Calculated properties

| Compound | Case | Method | Remark | Result |
|---|---|---|---|---|
| unsupported 8-cation-layer (101) slab cleaved from ferroelectric o-ZrO$_2$ (Pca21) | polar axis ∥ c, biaxial strain ε = -1.5%, 1 × (OH⁻ on the +P face, H⁺ on the −P face) added per 36 Å² surface cell | PBEsol on r2SCAN+rVV10 geometries | not checked against measurements; rough, as the bare film leaves this phase | H$_2$O uptake energy of the bare film, normalised to the number of charge pairs placed on its faces (negative if favourable) -2.717 eV |
| a free-standing (100) film of 8 cation layers cut from tetragonal (P42/nmc) HfO2 | indexed on a 3.6 × 3.6 × 5.2 Å cell, with 2 H2O taken up on each face per 37 Å² cell | LDA on r2SCAN+rVV10 geometries | the same calculation in r2SCAN+rVV10 missed its lab check; rough, as the bare film leaves this phase | binding energy per adsorbed H$_2$O relative to the pristine film (negative for favorable binding) -1.696 eV |